[r²SCAN] Y5Fe2B6 (R-3m): shear modulus = 68.3 GPa, Young's modulus = 161 GPa, Poisson ratio = 0.18, density = 5.11 g/cm³, hydrostatic bulk modulus = 78.5 GPa, universal anisotropy index = 0.86
[r²SCAN] Hf1 Na3 S8 Y3 (R-3m): field gradient Vzz (Na) = -0.22 ×10²¹ V/m², field gradient's asymmetry (Na) = 0.19, quadrupole coupling size (Na) = 0.559 MHz, highest NQR line (Na) = 0.281 MHz, field gradient Vzz (Y) = 2.58 ×10²¹ V/m², field gradient's asymmetry (Y) = 0.05
[r2SCAN+U] Cu1 H6 O6 Ra2 (P21/c): mean Bader charge (Ra) = 1.68 e, mean Bader charge (Cu) = 1.17 e, mean Bader charge (O) = -1.31 e, mean Bader charge (H) = 0.56 e
[r²SCAN] Mo2CrSi (P42/mmc): largest spin moment within a sphere = 2.15 μB
[r²SCAN] Ni2PdCu5 (C2/m): formation energy = 0.02 eV/atom
[r²SCAN] Al1 Mn1 Ni1 Pt1 (F-43m): colour CIELAB (L*) = 71, colour CIELAB (a*) = 2, colour CIELAB (b*) = -1, colour CIELAB (C*) = 2
[r2SCAN+rVV10] Sb3 Sr1 Te6 (P21/m): mean Bader charge (Sr) = 1.44 e, mean Bader charge (Sb) = 0.63 e, mean Bader charge (Te) = -0.56 e
[r2SCAN+U shifted to the HSE06 gap] Mo1 Nb1 O6 Ra2 (Fm-3m): refractive index at long wavelengths = 2.44, electronic permittivity = 5.97, refractive index at 589 nm = 2.76, onset of direct absorption at 1 per μm = 2.56 eV, computed onset above band gap = 1.18 eV, onset of direct absorption at 10 per μm = 2.66 eV
[r²SCAN] Hf2Zn2Sn (Cmmm): bulk modulus = 120 GPa
[r²SCAN] Ba2 Ga7 Ge1 (P-4m2): wavelength (dip in reflectance) = 610 nm, reflectance (dip in reflectance) = 57 %
[r²SCAN] As4 Mn2 Ti1 V1 (P2/m): bulk modulus = 86 GPa
[r²SCAN] ordered NiTe0.5Se0.5 (Amm2): states at Fermi level with spin-orbit coupling = 0.52 per eV per atom
[r²SCAN] Cd2 F7 Rb3 (I4/mmm): mean Bader basin volume (Rb) = 26.1 Å³, mean Bader basin volume (Cd) = 13.6 Å³, mean Bader basin volume (F) = 16.1 Å³
[r²SCAN] KAg2PSeS3 (Cm): bulk modulus = 39 GPa
[r2SCAN+rVV10] Ba2 Cd2 O2 Se1 Te1 (P3m1): formation energy = -1.82 eV/atom
[r²SCAN] Ba1 I4 O12 Pd1 (P1): nearest neighbours (I–O) = 1.80 Å, nearest neighbours (Pd–O) = 2.00 Å, nearest neighbours (Ba–O) = 2.74 Å
[r²SCAN] zinc nitrate (R-3): gap slope with pressure = -31.5 meV/GPa, computed gap slope with log volume = 1.40 eV, computed least direct gap slope with log volume = 0.47 eV, hydrostatic bulk modulus = 44.5 GPa
[r²SCAN] Hf8C3N4 (C2/m): plasma frequency = 3.85 eV, rms Fermi velocity = 6.39 ×10⁵ m/s, resistivity times mean free path = 22.3 ×10⁻¹⁶ Ω m², lowest plasma frequency = 3.64 eV, highest plasma frequency = 4.07 eV, resistivity times mean free path along best axis = 19.4 ×10⁻¹⁶ Ω m²
[r²SCAN] Al15 Ba2 Mg2 (R-3m): field gradient Vzz (Ba) = 1.39 ×10²¹ V/m², field gradient's asymmetry (Ba) = 0.00, quadrupole coupling size (Ba) = 7.96 MHz, highest NQR line (Ba) = 3.98 MHz, field gradient Vzz (Mg) = 0.22 ×10²¹ V/m², field gradient's asymmetry (Mg) = 0.00
[r²SCAN] monoclinic Cu2SiS3: electron density of states mass = 0.32 m_e, effective density of conduction states at 300 K = 4.4e+18 per cm³, distance to the next conduction band = 0.54 eV, hole mass = 1.2 m_e, hole density of states mass = 2.0 m_e, effective density of valence states at 300 K = 7.4e+19 per cm³
[r²SCAN] Cu1 F6 Hg1 K1 (P312): magnetisation = 0.16 T
[r²SCAN] SrMg5Zn3 (Cmcm): plasma frequency = 4.26 eV, rms Fermi velocity = 6.64 ×10⁵ m/s, resistivity times mean free path = 19.3 ×10⁻¹⁶ Ω m², lowest plasma frequency = 3.60 eV, highest plasma frequency = 5.11 eV, resistivity times mean free path along best axis = 14.0 ×10⁻¹⁶ Ω m²
[r²SCAN] potassium diuranate (Imma): nearest neighbours (U–O) = 1.87 Å, nearest neighbours (K–O) = 2.64 Å
[r²SCAN] Eu1 P2 Rh2 (I4/mmm): resistivity times mean free path along worst axis = 21.7 ×10⁻¹⁶ Ω m²